{"formula": "HgBa2GeO5", "sg": "Pmm2", "xc": "WC", "remark": "doubtful: it includes the strain energy of another functional's geometry", "formation energy [eV/atom]": -1.73}
{"formula": "NbBiSn2O6", "sg": "Amm2", "xc": "mBJ", "remark": "doubtful", "orientationally averaged effective hole mass (harmonic average) [m0]": 0.951}
{"formula": "MgCaNCl", "sg": "I-4m2", "xc": "PET-MAD-S 1.6 (machine-learned potential)", "V/N [Å³/atom]": 17.1}
{"formula": "PtCrTe4", "sg": "P2/m", "xc": "HSE", "largest on-site spin moment [μ_B]": 3.242}
{"formula": "TaLuN2F2", "sg": "P-4m2", "xc": "PET-MAD-S 1.6 (machine-learned potential)", "formation energy [eV/atom]": -2.49}
{"formula": "Cd3S2Se", "sg": "P2/m", "xc": "LDA", "V/N [Å³/atom]": 20.3}
{"formula": "BaCaTi2O6", "sg": "Fm-3m", "case": "+1.5% biaxial strain in the (111) plane", "xc": "r²SCAN+SOC", "remark": "doubtful: the result may have an error that comes from the set-up or the analysis", "me* [m0]": 0.63}
{"formula": "ordered Sc0.5Al0.5N", "sg": "C2/m", "xc": "GGA-PBEsol", "theoretical direct band gap [eV]": 1.343}
{"formula": "LaLiSb2O7", "sg": "I-4m2", "case": "(001) in-plane biaxial strain of -1.5%", "xc": "LDA", "remark": "doubtful", "orientationally averaged effective hole mass (harmonic average) [m0]": 4.630}
{"formula": "Ga4PAsSb2", "sg": "Cm", "case": "-1% biaxial strain in the (001) plane", "xc": "GGA-PBE", "energy difference ΔE with respect to the unstrained lattice [meV per atom]": 1.940, "half-trace of the in-plane stress tensor (compression negative) [GPa]": -1.102}
{"formula": "LuSi2TaO8", "sg": "I-4m2", "xc": "SevenNet-l3i5 (machine-learned potential)", "remark": "without LO-TO splitting", "highest-frequency Γ mode without LO–TO splitting [cm-1]": 1031}
{"formula": "Ga2NSb", "sg": "P-4m2", "xc": "GGA-PBEsol", "lowest Γ-point phonon frequency excluding acoustic modes (imaginary reported as negative) [cm-1]": 70.26}
{"formula": "AlGaIn2O6", "sg": "R3", "case": "under an applied pressure of 7.5 GPa", "xc": "MACE-MPA-0+D3(BJ) (machine-learned potential)", "V/N [Å³/atom]": 10.3}
{"formula": "ZrY2O5", "sg": "C2/c", "xc": "SCAN", "me* [m0]": 2.33}
{"formula": "Ge2InGaTe5", "sg": "R3m", "xc": "LDA", "lowest Γ-point phonon frequency excluding acoustic modes (imaginary reported as negative) [cm-1]": 27.53}
{"formula": "WZr2HfF12", "sg": "R-3m", "xc": "r²SCAN+SOC", "density of electronic states g(E) within roughly 0.4 eV on either side of the Fermi level [states/eV per atom]": 0.491}